Simulation summary

With ωB97M-V/SMD//B3LYP-D4, we obtain for the aqueous cleavage of the Ge-S bond of Ge(OH)3-SGeH3 (a cluster model of sulfur-passivated germanium) by acid hydrolysis with H3O⁺ (associative attack at 1 molar etchant, with 3 more water molecules included explicitly) (remark: this method missed its lab check; probably too high, as the hydronium must stay beside the bond) a ΔG‡ component at 25 °C from the electronic energy in vacuum of -1.6 kJ/mol, an implicit-solvent correction to the activation free energy at 25 °C of 39.5 kJ/mol, a ΔZPE term of the free-energy barrier ΔG‡ at 25 °C of 3.5 kJ/mol, a finite-temperature enthalpy correction to the Gibbs free energy barrier (without ZPVE) at 25 °C of -6.1 kJ/mol and an activation entropy term −TΔS‡ at 25 °C of 68.7 kJ/mol.

Calculations on hydrolytic silicon–silicon bond rupture facilitated by ethane-1,2-diamine in a SiH2(SiH3)-SiH3 cluster representing silicon in aqueous medium (associative attack at 1 molar etchant, with 3 more water molecules included explicitly) with ωB97M-V/SMD//B3LYP-D4 (remark: this method missed its lab check) yield a ΔG‡ component at 25 °C from the electronic energy in vacuum of 65.9 kJ/mol, an implicit-solvent correction to the activation free energy at 25 °C of -49.7 kJ/mol, a ΔZPE term of the free-energy barrier ΔG‡ at 25 °C of 7.0 kJ/mol, a finite-temperature enthalpy correction to the Gibbs free energy barrier (without ZPVE) at 25 °C of 1.8 kJ/mol and an activation entropy term −TΔS‡ at 25 °C of 46.8 kJ/mol.

Calculations on NH3-mediated In–O bond hydrolysis in In(OH)2(H2O)–OIn(OH)2(H2O) (In2O3 cluster model) in water (with 3 extra water molecules treated explicitly, 1 mol L⁻¹ etchant, via hydrolysis) with ωB97M-V/SMD//B3LYP-D4 (remark: this method missed its lab check; the metal has fewer neighbors than in many solids, so may react far more easily than its film; the metal may hold too few waters; ωB97M-V's barriers on metals are below measured ones; forms with a further bridge, which can be much lower, were left out) yield a ΔG‡ component at 25 °C from the electronic energy in vacuum of 44.6 kJ/mol, an implicit-solvent correction to the activation free energy at 25 °C of -4.4 kJ/mol, a ΔZPE term of the free-energy barrier ΔG‡ at 25 °C of -1.0 kJ/mol, a finite-temperature enthalpy correction to the Gibbs free energy barrier (without ZPVE) at 25 °C of -0.3 kJ/mol and an activation entropy term −TΔS‡ at 25 °C of -1.1 kJ/mol.

Calculations on HF2⁻ attack on a GeF3-SiH3 cluster representing SiGe with Ge–Si bond rupture in aqueous medium (associative attack at 1 molar etchant, with 3 more water molecules included explicitly) with ωB97M-V/SMD//B3LYP-D4 (remark: this method missed its lab check; ωB97M-V's barriers for Ge and SiGe are far above those from measured etch rates) yield a ΔG‡ component at 25 °C from the electronic energy in vacuum of 179.8 kJ/mol, an implicit-solvent correction to the activation free energy at 25 °C of -32.6 kJ/mol, a ΔZPE term of the free-energy barrier ΔG‡ at 25 °C of -8.7 kJ/mol, a finite-temperature enthalpy correction to the Gibbs free energy barrier (without ZPVE) at 25 °C of -2.8 kJ/mol and an activation entropy term −TΔS‡ at 25 °C of 7.0 kJ/mol.

With ωB97M-V/SMD//B3LYP-D4, we obtain for the Si–F bond-breaking reaction of Si(OH)2F-F with water in the aqueous phase (associative mechanism, in pure water, 3 extra water molecules treated explicitly) (remark: this method missed its lab check) a ΔG‡ component at 25 °C from the electronic energy in vacuum of 44.6 kJ/mol, an implicit-solvent correction to the activation free energy at 25 °C of -46.5 kJ/mol, a ΔZPE term of the free-energy barrier ΔG‡ at 25 °C of 3.5 kJ/mol, a finite-temperature enthalpy correction to the Gibbs free energy barrier (without ZPVE) at 25 °C of -3.1 kJ/mol and an activation entropy term −TΔS‡ at 25 °C of 48.2 kJ/mol.

With ωB97M-V/SMD//B3LYP-D4, we obtain for aqueous-phase scission of the silicon–oxygen bond in Si(OH)3-OSi(OH)3 (a molecular model for SiO2) by the F⁻ ion (associative attack at 1 molar etchant, with 2 more water molecules included explicitly) (remark: this method missed its lab check) a ΔG‡ component at 25 °C from the electronic energy in vacuum of 50.6 kJ/mol, an implicit-solvent correction to the activation free energy at 25 °C of 1.8 kJ/mol, a ΔZPE term of the free-energy barrier ΔG‡ at 25 °C of 1.3 kJ/mol, a finite-temperature enthalpy correction to the Gibbs free energy barrier (without ZPVE) at 25 °C of -1.2 kJ/mol and an activation entropy term −TΔS‡ at 25 °C of 3.0 kJ/mol.

Calculations on aqueous-phase H2O2 oxidation of the Ge-H bond in the Ge(GeH3)3-H cluster model of Ge (concerted oxidation with 3 additional explicit waters, etchant concentration 1 mol L⁻¹) with ωB97M-V/SMD//B3LYP-D4 (remark: this method missed its lab check; B3LYP-D4 and ωB97M-V disagree, so the saddle may be misplaced; probably too high, as this functional overestimates saddles with a long O-O bond; ωB97M-V's barriers for Ge and SiGe are far above those from measured etch rates) yield a ΔG‡ component at 25 °C from the electronic energy in vacuum of 75.1 kJ/mol, an implicit-solvent correction to the activation free energy at 25 °C of 34.4 kJ/mol, a ΔZPE term of the free-energy barrier ΔG‡ at 25 °C of -6.7 kJ/mol, a finite-temperature enthalpy correction to the Gibbs free energy barrier (without ZPVE) at 25 °C of 2.3 kJ/mol and an activation entropy term −TΔS‡ at 25 °C of 47.1 kJ/mol.

Calculations on the aqueous-phase attack of H2O on the oxide of SiGe (modeled by the SiF3-OGe(OH)3 cluster) with rupture of the Si–O bond (associative mechanism, in pure water, 3 extra water molecules treated explicitly) with ωB97M-V/SMD//B3LYP-D4 (remark: this method missed its lab check) yield a ΔG‡ component at 25 °C from the electronic energy in vacuum of -23.0 kJ/mol, an implicit-solvent correction to the activation free energy at 25 °C of -13.7 kJ/mol, a ΔZPE term of the free-energy barrier ΔG‡ at 25 °C of 10.8 kJ/mol, a finite-temperature enthalpy correction to the Gibbs free energy barrier (without ZPVE) at 25 °C of -4.8 kJ/mol and an activation entropy term −TΔS‡ at 25 °C of 57.3 kJ/mol.